{"formula": "P-3m1 MgBr2(0001) on P42/mnm SnO2(100)", "xc": "r2SCAN+rVV10", "work of separation [J m-2]": 0.234, "shortest nearest-neighbor distance across the interface [Å]": 3.19, "interface dipole Δ [eV]": -0.301}
{"formula": "trigonal MgBr2 (0001) on tetragonal CuAlS2 (110)", "xc": "r2SCAN+rVV10", "work of separation [J m-2]": 0.176, "shortest nearest-neighbor distance across the interface [Å]": 3.48, "interface dipole Δ [eV]": -0.0642}
{"formula": "cubic Al (110) on hexagonal YSF (10-10)", "xc": "r2SCAN+rVV10", "remark": "this method failed a lab check: work of separation", "work of separation [J m-2]": 0.467}
{"formula": "cubic Au (111) on rhombohedral CrBr3 (0001)", "xc": "r2SCAN+rVV10", "remark": "this method failed a lab check: work of separation", "work of separation [J m-2]": 0.475}
{"formula": "hexagonal WC (11-20) on hexagonal ZrNi3 (10-10)", "xc": "r2SCAN+rVV10", "work of separation [J m-2]": 4.81, "shortest nearest-neighbor distance across the interface [Å]": 2.16, "ΔΦ (WC relative to ZrNi3) [eV]": -0.0497}
{"formula": "Re(0001) on VN(110) (rock salt structure)", "xc": "r2SCAN+rVV10", "work of separation [J m-2]": 4.07, "work of adhesion W_ad (at most 2γ_metal) [J m-2]": 4.07, "Young contact angle θ_Y [°]": 74.4, "vertical distance across the interface [Å]": 1.88}
{"formula": "monoclinic Nb2O5 (100) on hexagonal MoS2 (0001)", "xc": "r2SCAN+rVV10", "work of separation [J m-2]": 0.376, "shortest nearest-neighbor distance across the interface [Å]": 3.00, "interface dipole Δ [eV]": 0.204}
{"formula": "hexagonal WC (11-20) on cubic CoSi2 (111)", "xc": "r2SCAN+rVV10", "work of separation [J m-2]": 3.67, "shortest nearest-neighbor distance across the interface [Å]": 1.85, "ΔΦ (WC relative to CoSi2) [eV]": -0.485}
{"formula": "cubic InP (110) on tetragonal SrS2 (001), fit 2", "xc": "r2SCAN+rVV10", "work of separation [J m-2]": 1.42, "shortest nearest-neighbor distance across the interface [Å]": 2.11, "interface dipole Δ [eV]": -1.78}
{"formula": "P4mm BaTiO3(100) on Pm-3m BaSnO3(100)", "xc": "r2SCAN+rVV10", "work of separation [J m-2]": 2.83, "shortest nearest-neighbor distance across the interface [Å]": 2.07, "interface dipole Δ [eV]": -2.55}
{"formula": "cubic GaAs (111)A on InSe (0001) (P6_3/mmc), fit 2", "xc": "r2SCAN+rVV10", "work of separation [J m-2]": 0.370, "shortest nearest-neighbor distance across the interface [Å]": 2.99, "interface dipole Δ [eV]": 0.228}
{"formula": "F-43m ZnTe(100) on I-4m2 KGa3(112)", "xc": "r2SCAN+rVV10", "work of separation [J m-2]": 0.657, "shortest nearest-neighbor distance across the interface [Å]": 2.45, "interface dipole Δ [eV]": 0.900}